Q: What does r2SCAN meta-GGA give for CsAlO2 [Fd-3m]?
A: The shear modulus is 53 GPa and the Young's modulus is 135 GPa.

Task: estimate the a photovoltaic cell's simulation (drift-diffusion, with HSE06's gap and AMSET on r2SCAN's bands) result for Na3BiO4 [P2/c].
Answer: solar cell efficiency 3.45 %, fill factor under solar illumination 71 %, short-circuit responsivity under the solar spectrum 28 mA/W and open-circuit photovoltage under sunlight 1.73 V